Computed values

1. Ge2 N2 O1 (Imm2): r2SCAN shifted to the HSE06 gap long-wavelength refractive index 1.91, ε_∞ 3.64, n(589 nm) 1.94, birefringence in the long-wavelength limit 0.111, 589 nm birefringence 0.117, ν_d 37 [expt.: Ge2 N2 O1 (phase not stated): refractive index 1.8 (film, GeO2 layer nitrided by long ammonia anneal)]